First-principles data

| Formula | Space group | System | Functional | Remark | Result |
|---|---|---|---|---|---|
| tetragonal ordered Ta₂.₅Nb₀.₅C₂ | P4/m, No. 83 | - | r2SCAN+SOC | - | N(E) within ~0.4 eV of EF 0.390 states/eV per atom; mixing enthalpy with respect to P4/mbm Nb₃C₂ and P4/mbm Ta₃C₂ 2.636 meV atom⁻¹ |
| trigonal Ti₄PtS₅Se₅ | P3m1, No. 156 | - | optB88-vdW | - | N(E) within ~0.4 eV of EF 0.344 states/eV per atom |
| monoclinic Hf₂TaVS₄Se₄ | C2/m, No. 12 | - | rVV10 | - | N(E) within ~0.4 eV of EF 0.404 states/eV per atom; spin polarisation of the electronic states near the Fermi level 57.57 %; Voigt–Reuss–Hill shear modulus 24.22 GPa; VRH Young's modulus 59.71 GPa; highest Γ-point phonon frequency of the simulation cell 320.1 1/cm; largest local spin magnetic moment μ_spin 1.588 Bohr magnetons |
| orthorhombic platinum rhodium boride PtRhB₂ | F222, No. 22 | - | HISS+SOC | - | N(E) within ~0.4 eV of EF 0.297 states/eV per atom |
| Pt4Zn6LiAu | I4/mmm | - | TM | - | N(E) within ~0.4 eV of EF 0.226 states/eV per atom |
| orthorhombic intermetallic Mg₂Sc₂Ni | Fmmm, No. 69 | - | hybrid DFT (HSE06) | - | N(E) within ~0.4 eV of EF 0.435 states/eV per atom |
| orthorhombic Ca₂RuIrGaSi | Pmm2, No. 25 | - | DFT (r2SCAN) | - | N(E) within ~0.4 eV of EF 0.332 states/eV per atom; highest Γ-point phonon frequency of the simulation cell 386.1 1/cm; mixing enthalpy with respect to P4mm Ca₂Ir₂GaSi and P4mm Ca₂Ru₂GaSi -27.15 meV atom⁻¹ |
| tetragonal La₂W₄Pb₃SiC₂ | I4mm, No. 107 | - | LAK | - | N(E) within ~0.4 eV of EF 0.479 states/eV per atom |
| tetragonal intermetallic TaMnRh₂ | P4/mmm, No. 123 | - | TASK | - | N(E) within ~0.4 eV of EF 0.521 states/eV per atom; spin polarisation of the electronic states near the Fermi level -50.72 %; largest local spin magnetic moment μ_spin 3.766 Bohr magnetons |
| tetragonal intermetallic Cu₂NiCo | P4/mmm, No. 123 | - | DFT (r2SCAN) | - | N(E) within ~0.4 eV of EF 0.806 states/eV per atom; spin polarisation of the electronic states near the Fermi level -65.40 %; highest Γ-point phonon frequency of the simulation cell 286.0 1/cm; largest local spin magnetic moment μ_spin 2.086 Bohr magnetons |
| Ga4Sb3P | P-43m | - | DFT (PBEsol) | - | N(E) within ~0.4 eV of EF 0.061 states/eV per atom; mixing enthalpy with respect to F4̄3m GaP and F4̄3m GaSb 48.40 meV atom⁻¹ |
| GeNb2SiSb2 | P-4m2 | - | optB88-vdW | - | N(E) within ~0.4 eV of EF 0.244 states/eV per atom |
| hexagonal Ti₃C₂Ta | P6₃/mmc, No. 194 | - | DFT (r2SCAN) | - | N(E) within ~0.4 eV of EF 0.577 states/eV per atom |
| tetragonal titanium niobium silicide Ti₂NbSi₂ | P4/mbm, No. 127 | - | hybrid DFT (HSE06) | - | N(E) within ~0.4 eV of EF 0.364 states/eV per atom |
| hexagonal tantalum titanium nitride TaTi₂N₃ | P6₃mc, No. 186 | on the lattice of TaW2N3 | hybrid DFT (HSE06) | - | N(E) within ~0.4 eV of EF 0.265 states/eV per atom; spin polarisation of the electronic states near the Fermi level -19.66 %; largest local spin magnetic moment μ_spin 0.350 Bohr magnetons |
| tetragonal calcium iridium silver nitride Ca₂IrAgN | P4/mmm, No. 123 | - | LAK | - | N(E) within ~0.4 eV of EF 0.362 states/eV per atom |
| hexagonal intermetallic Hf₂Mn₂Al₃ | P6/mmm, No. 191 | - | hybrid DFT (HSE06) | not the ground state | N(E) within ~0.4 eV of EF 0.495 states/eV per atom; spin polarisation of the electronic states near the Fermi level 26.23 %; highest Γ-point phonon frequency of the simulation cell 469.9 1/cm; largest local spin magnetic moment μ_spin 4.176 Bohr magnetons |
| orthorhombic niobium vanadium selenide NbVSe₅ | Pnma, No. 62 | - | DFT (PBEsol) | - | N(E) within ~0.4 eV of EF 0.446 states/eV per atom |
| tetragonal gold oxide Au₄O₃ | I4₁/amd, No. 141 | - | BEEF-vdW | - | N(E) within ~0.4 eV of EF 0.386 states/eV per atom |
| TaRuN2 | P321 | - | hybrid DFT (HSE06) | - | N(E) within ~0.4 eV of EF 0.305 states/eV per atom |
| orthorhombic intermetallic ZrTiNbAu | Cmm2, No. 35 | - | DFT (PBEsol) | - | N(E) within ~0.4 eV of EF 1.031 states/eV per atom; highest Γ-point phonon frequency of the simulation cell 251.9 1/cm |
| triclinic indium bismuth telluride InBi₂Te | P1̄, No. 2 | - | r2SCAN-L | - | N(E) within ~0.4 eV of EF 0.283 states/eV per atom |
| V10CoNi | C2/m | - | DFT-LDA | - | N(E) within ~0.4 eV of EF 1.230 states/eV per atom |
| monoclinic ordered SrPdSb₀.₅As₀.₅ | C2/m, No. 12 | - | vdW-DF2 | doubtful | N(E) within ~0.4 eV of EF 0.737 states/eV per atom |
| orthorhombic intermetallic MgIn₃ | Fmmm, No. 69 | - | r2SCAN+rVV10+SOC | - | N(E) within ~0.4 eV of EF 0.378 states/eV per atom |
| Nb3AlC2 | P63/mmc | - | DFT (PBEsol) | - | N(E) within ~0.4 eV of EF 0.282 states/eV per atom |
| monoclinic niobium vanadium boride NbVB₈ | C2/m, No. 12 | - | GAM | - | N(E) within ~0.4 eV of EF 0.268 states/eV per atom; highest Γ-point phonon frequency of the simulation cell 974.7 1/cm |
| hexagonal intermetallic Sc₂Pb | P6₃/mmc, No. 194 | - | DFT-LDA | - | N(E) within ~0.4 eV of EF 1.352 states/eV per atom |
| trigonal ordered Sn₂CdSe₀.₅Te₂.₅ | P3m1, No. 156 | on the lattice of Sn4Ge2SeTe5 | TASK | - | N(E) within ~0.4 eV of EF 0.105 states/eV per atom |
| monoclinic ordered HfTa₀.₅Nb₀.₅Si₀.₇₅Ge₀.₂₅ | C2, No. 5 | - | OFR2 | - | N(E) within ~0.4 eV of EF 0.485 states/eV per atom |
| orthorhombic yttrium silver gallium silicide Y₂Ag₄GaSi₃ | Amm2, No. 38 | - | DFT (PBEsol) | - | N(E) within ~0.4 eV of EF 0.269 states/eV per atom; highest Γ-point phonon frequency of the simulation cell 472.9 1/cm; mixing enthalpy with respect to I4/mmm YAg₂Si₂ and I4/mmm YAg₂Ga₂ -9.533 meV atom⁻¹ |
| cubic ordered Cd₀.₇₅Hg₀.₂₅Se | Pm3̄m, No. 221 | - | vdW-DF-cx | - | N(E) within ~0.4 eV of EF 0.254 states/eV per atom; highest Γ-point phonon frequency of the simulation cell 166.1 1/cm |